Computed values

[DD-PBE0 on HSE06 geometries] B4 ZnO, Zn vacancy defect, charge -1, spin 1/2, about Cs symmetry, nucleus: Zn with 4 O at 1.94 to 2.00 Å, 2.0 Å from the atom with the most spin, mean of 2 alike: ⁶⁷Zn quadrupolar coupling constant CQ = 17.0 MHz, net spin within the atom's Voronoi cell = 0.005 electrons